When the reaction Ru(C6H6)(tmm)* → Ru(cyclo[CCHCHCHCHCH])(tmm)* + H* on Ru(0001) precovered with 10.1 H per nm² (1.59 nm² cell, tmm: trimethylenemethane) is calculated with harmonic transition-state theory on RPBE//rev-vdW-DF2 (remark: the barrier may be too high, as the path starts above the reactants' lowest state; the search may have missed a lower arrangement of the layer; any barrier to entering the layer is left out; may be too fast, as any rise to the separated fragments isn't counted), the base-10 logarithm of the reaction probability per incident gas molecule at 300 °C, if not blocked by the layer is -12.1.
When the reaction Ir(CH2CHCHCH2)(Cp)* → Ir(CH2CHCHCH2)* + (Cp)* on Ir(111) precovered with 5.6 NH per nm² (1.61 nm² surface supercell) is calculated with harmonic transition-state theory on RPBE//rev-vdW-DF2 (remark: the layer has a lower arrangement that the search missed; counts from the reactant's rearranged layer; the top may be too high, as its layer is in a higher form than the reactant's; the search may have missed a lower arrangement of the layer; DFT didn't follow the whole path; may be too fast, as any rise to the separated fragments isn't counted), the base-10 logarithm of the reaction probability per incident gas molecule at 300 °C, if not blocked by the layer is -34.0.
When the reaction MoO2Br2* → MoO2Br* + Br* on Mo(321) precovered with 12.6 NH per nm² (1.11 nm² cell) is calculated with harmonic transition-state theory on RPBE//rev-vdW-DF2 (remark: may be too fast, as any rise to the separated fragments isn't counted), the base-10 logarithm of the reaction probability per incident gas molecule at 300 °C, if not blocked by the layer is 0.0.